crystal, system, theory, remark, transition level above valence band of monoclinic HfO2 (+1/0) [eV], transition level above valence band of monoclinic HfO2 (0/-1) [eV], transition level above valence band of monoclinic HfO2 (-1/-2) [eV]
O vacancy decorated with 2 F atoms near the (001) interface of monoclinic HfO2 on amorphous SiO2, 5.9 Å into the monoclinic HfO2 from interface 1, HSE, one site in one model; its depth differs with its charge; this method missed its lab check, 1.38, 5.60, 5.65